Within r2SCAN+rVV10, the (100) surface of ZnBeTe2 [Pmn21] (ending in ZnBeTe2 over ZnBeTe2) is found to have a Δz of surface Zn (positive away from the slab center) of -0.46 angstrom and a Δz of surface Be (positive away from the slab center) of -0.55 angstrom.
The (101) surface of Ca5Ag3 [I4/mcm] (ending in half a plane of Ca over Ca and Ag) was studied in r2SCAN, where its Δz of surface Ca (positive away from the slab center) equals -0.15 angstrom.
Within r2SCAN, the (0001) surface of Zr5AgSb3 [P63/mcm] (ending in half a plane of Zr2Ag over Zr3Sb3) is found to have a Δz of surface Zr (positive away from the slab center) of -0.26 angstrom and a Δz of surface Ag (positive away from the slab center) of -0.03 angstrom.
a HfGe(111) slab [Fm-3m, cubic] (top layer half a layer of Hf, then Ge) was studied in r2SCAN, where its Δz of surface Hf (positive away from the slab center) equals -0.60 angstrom.
Within r2SCAN, a Cu2GaAlO4(11-20) slab [P-3m1, trigonal] (top layer Cu2GaAlO4, then Cu2GaAlO4) is found to have a Δz of surface Cu (positive away from the slab center) of -0.06 angstrom, a Δz of surface Ga (positive away from the slab center) of -0.06 angstrom and a Δz of surface Al (positive away from the slab center) of -0.34 angstrom.
Within r2SCAN+rVV10, a CuHg2AlTe4(010) slab [Pmn2_1, orthorhombic] (top layer Hg2Te2, then CuAlTe2) is found to have a Δz of surface Te (positive away from the slab center) of 0.24 angstrom and a Δz of surface Hg (positive away from the slab center) of -0.67 angstrom.
Within r2SCAN+rVV10, a magnesium bromide(0001) slab [P-3m1, trigonal] (top layer Br, then Mg) is found to have a Δz of surface Br (positive away from the slab center) of 0.00 angstrom.
a SrCu2O2(001) slab [I4_1/amd, tetragonal] (top layer half a layer of SrO2, then 2 Cu) was studied in r2SCAN, where its Δz of surface Sr (positive away from the slab center) equals 0.09 angstrom and its Δz of surface O (positive away from the slab center) equals -0.12 angstrom.